## BaPdGe3 (space group I4mm), -1% uniaxial strain along [110]
DFT-r2SCAN results
remark: without LO-TO splitting
top zone-centre optical mode: 204 cm^-1

## RuRhAl (space group Cmcm)
DFT-PBEsol results
remark: without LO-TO splitting
top zone-centre optical mode: 356 cm^-1

## tetragonal RbScO2 (space group P4/nmm), at 3 GPa
DFT-r2SCAN results
remark: without LO-TO splitting
top zone-centre optical mode: 793 cm^-1

## tetragonal FeIr2Rh (space group I-4m2), at 2 GPa
DFT-r2SCAN results
remark: without LO-TO splitting
top zone-centre optical mode: 217 cm^-1

## Ti3Os (space group Immm)
DFT-r2SCAN results
remark: without LO-TO splitting
top zone-centre optical mode: 285 cm^-1

## niobium gallium carbide MAX phase (space group P6_3/mmc), +0.75% biaxial strain in the (0001) plane
DFT-r2SCAN results
remark: without LO-TO splitting
top zone-centre optical mode: 624 cm^-1

## rhombohedral CdGa4P4Se (space group R3m)
DFT-PBEsol results
remark: without LO-TO splitting
top zone-centre optical mode: 367 cm^-1

## CdHgTe2 (space group R3m)
DFT-PBEsol results
remark: without LO-TO splitting
top zone-centre optical mode: 143 cm^-1

## BaTa2O6 (space group P4/mmm)
SOGGA results
remark: without LO-TO splitting
top zone-centre optical mode: 887 cm^-1

## rhombohedral NaAsSe2 (space group R-3m)
PET-OMat-S (machine-learned potential) results
remark: without LO-TO splitting
top zone-centre optical mode: 215 cm^-1

## LaSc2S3 (space group P-3m1)
PET-OMat-S (machine-learned potential) results
remark: without LO-TO splitting
top zone-centre optical mode: 299 cm^-1

## cubic BaSrSi (space group F-43m)
PET-OMAD-S (machine-learned potential) results
remark: without LO-TO splitting
top zone-centre optical mode: 174 cm^-1